Calculated properties

formula, system, theory, remark, result
cation-codoped polar orthorhombic Hf₀.₅Zr₀.₅O₂ containing Mg (3.12% of cation sites) and Ta (6.25% of cation sites), "fully relaxed, single Zr₁₅Hf₁₄Ta₂MgO₆₄ SQS", r²SCAN+rVV10, -, "εr^S (static, mean) 23.3; static relative permittivity εr along the long axis a at constant strain 20.4; static dielectric constant along b at fixed strain 25.3; static dielectric constant parallel to the polarization axis c at constant strain 24.3"
monoclinic (P21/c) Hf0.25Zr0.75O2 with Sr on 6.25% of the cation sites and compensating vacancies on 3.12% of the O sites, "stress-free, one quasi-random Zr23Hf7Sr2O62 cell", DFT-PBEsol, -, "εr^S (static, mean) 20.2; lowest eigenvalue of the clamped static dielectric tensor 16.8; intermediate principal value of the clamped static dielectric tensor 21.4; highest principal static relative permittivity at constant strain 22.4"
rutile-phase TiO₂ containing 2 In and 1 Mo in place of Ti atoms per 16 formula units, "stress-free P1 phase, most stable arrangement tested, ideal rutile frame with a ≤ b, single-domain state at fixed strain and 0 K", r²SCAN+rVV10 with PBEsol's Born charges and ε∞, this method missed its lab check; the rutile cell can't hold a distortion that may lower it; undoped rutile TiO2 comes out much too soft, average static dielectric constant 118; total (electronic + ionic) dielectric constant along a 86.5; static permittivity εb 86.9; static relative permittivity along the c axis 181
anatase TiO₂ co-doped with 1 Dy and 1 Ta on Ti sites per 16 formula units, "lowest-energy configuration found, relaxed to zero stress, space group P1, parent anatase axes with a ≤ b, single domain at 0 K and constant strain", DFT-PBEsol, "the same calculation in r2SCAN+rVV10 missed its lab check; the cell is polar, so this may be a frozen ferroelectric's response", average static dielectric constant 50.3; total (electronic + ionic) dielectric constant along a 58.3; static permittivity εb 63.9; static relative permittivity along the c axis 28.7
perovskite PbTiO3, "(111) film at 0% biaxial strain, space group Cm, pseudocubic axes a ≤ b ≤ c, single domain at 0 K and fixed strain", DFT-PBEsol, "the same calculation in r2SCAN+rVV10 missed its lab check; the cell is polar, so this may be a frozen ferroelectric's response", average static dielectric constant 282; out-of-plane static dielectric constant 222; total (electronic + ionic) dielectric constant along a 408; static permittivity εb 408; static relative permittivity along the c axis 32.3
Al-doped monoclinic Hf₀.₇₅Zr₀.₂₅O₂ (P21/c) with Al on 6.25% of cation sites and charge-compensating vacancies on 1.56% of O sites, "fully relaxed, single Hf₂₃Zr₇Al₂O₆₃ SQS", hybrid DFT (HSE06), -, "εr^S (static, mean) 17.2; lowest eigenvalue of the clamped static dielectric tensor 14.8; intermediate principal value of the clamped static dielectric tensor 17.6; highest principal static relative permittivity at constant strain 19.2"
perovskite-type SrZrO₃ co-doped on the Zr sublattice with 1 Al and 1 Nb per 8 formula units, "lowest-energy configuration found, zero stress, SG P1̄, pseudocubic a ≤ b ≤ c, single-domain, 0 K, strain held fixed", r²SCAN+rVV10 with PBEsol's Born charges and ε∞, this method missed its lab check, average static dielectric constant 47.4; total (electronic + ionic) dielectric constant along a 43.0; static permittivity εb 47.7; static relative permittivity along the c axis 51.5
polar orthorhombic (Pca21) HfO₂ with Tb on 6.25% of the cation sites and compensating vacancies on 1.56% of the O sites, "fully relaxed, single Hf₃₀Tb₂O₆₃ SQS", DFT-PBEsol, -, "εr^S (static, mean) 22.5; static relative permittivity εr along the long axis a at constant strain 19.9; static dielectric constant along b at fixed strain 24.3; static dielectric constant parallel to the polarization axis c at constant strain 23.2"
Mg-doped monoclinic Hf₀.₇₅Zr₀.₂₅O₂ (P21/c) with Mg on 3.12% of cation sites and charge-compensating vacancies on 1.56% of O sites, "fully relaxed, single Hf₂₃Zr₈MgO₆₃ SQS", DFT (r2SCAN), -, "εr^S (static, mean) 17.8; lowest eigenvalue of the clamped static dielectric tensor 15.1; intermediate principal value of the clamped static dielectric tensor 18.6; highest principal static relative permittivity at constant strain 19.9"
cation-codoped polar orthorhombic HfO₂ containing Sr (6.25% of cation sites) and Mo (6.25% of cation sites), "fully relaxed, single Hf₂₈Sr₂Mo₂O₆₄ SQS", r²SCAN+rVV10, -, "εr^S (static, mean) 24.8; static relative permittivity εr along the long axis a at constant strain 20.9; static dielectric constant along b at fixed strain 27.0; static dielectric constant parallel to the polarization axis c at constant strain 26.3"
rutile TiO2 with 1 Er for Ti and 1 interstitial H in 16 formula units, "lowest arrangement found, stress-free, space group P1, the ideal rutile cell's axes a ≤ b, single domain at 0 K and fixed strain", r²SCAN+rVV10 with PBEsol's Born charges and ε∞, "this method missed its lab check; the rutile cell can't hold a distortion that may lower it; the cell is polar, so this may be a frozen ferroelectric's response; undoped rutile TiO2 comes out much too soft", average static dielectric constant 230; total (electronic + ionic) dielectric constant along a 177; static permittivity εb 213; static relative permittivity along the c axis 301
perovskite cell of 8 SrHfO₃ units with co-substitution of 1 Hf by Zn and 2 Sr by La, "lowest-energy configuration found, zero stress, space group P1, pseudocubic axes a ≤ b ≤ c, single-domain response at 0 K and constant strain", r²SCAN+rVV10 with PBEsol's Born charges and ε∞, this method missed its lab check, average static dielectric constant 27.3; total (electronic + ionic) dielectric constant along a 27.4; static permittivity εb 27.3; static relative permittivity along the c axis 27.3
monoclinic (P21/c) HfO2 with Ba on 6.25% of the cation sites and compensating vacancies on 3.12% of the O sites, "clamped to the polar phase's (111) plane at -2% biaxial strain, in its own lowest orientation, one quasi-random Hf30Ba2O62 cell", DFT (r2SCAN), not checked against measurements; the monoclinic phase is strongly distorted, "εr^S (static, mean) 20.5; low-frequency clamped dielectric constant normal to the film, long axis at about 55° and twofold axis at about 55° to the normal, normal within its acute angle 19.9; mean optical dielectric constant 4.50; lowest eigenvalue of the clamped static dielectric tensor 15.5; intermediate principal value of the clamped static dielectric tensor 20.1; highest principal static relative permittivity at constant strain 26.0"
Ruddlesden-Popper Sr₄Ti₃O₁₀ with Ti-site Hf substitution (x = 2/2 per formula unit), "most stable ordering found, relaxed to zero stress, space group P21/c, a ≤ b in the undistorted Ruddlesden-Popper cell, single domain at 0 K, clamped lattice", DFT-PBEsol, the same calculation in r2SCAN+rVV10 missed its lab check; the Ruddlesden-Popper cell can't hold tilts that may lower it; functionals disagree over twofold along one direction, average static dielectric constant 71.3; total (electronic + ionic) dielectric constant along a 93.4; static permittivity εb 93.4; static relative permittivity along the c axis 27.0
polar orthorhombic (Pca21) HfO₂ with Mg on 6.25% of the cation sites and compensating vacancies on 3.12% of the O sites, "(111) growth plane, -2% biaxial strain, disorder represented by a single quasi-random Hf₃₀Mg₂O₆₂ supercell", DFT (LDA), not checked against measurements, "εr^S (static, mean) 20.6; low-frequency dielectric constant along the growth direction at constant strain 22.3; mean optical dielectric constant 5.01; static relative permittivity εr along the long axis a at constant strain 17.9; static dielectric constant along b at fixed strain 21.1; static dielectric constant parallel to the polarization axis c at constant strain 22.9"
P21/c ZrO₂ with 6.25% of the cations replaced by Ba and 12.5% by Ta, "fully relaxed, single Zr₂₆Ta₄Ba₂O₆₄ SQS", DFT (LDA), -, "εr^S (static, mean) 21.9; lowest eigenvalue of the clamped static dielectric tensor 17.4; intermediate principal value of the clamped static dielectric tensor 23.3; highest principal static relative permittivity at constant strain 24.9"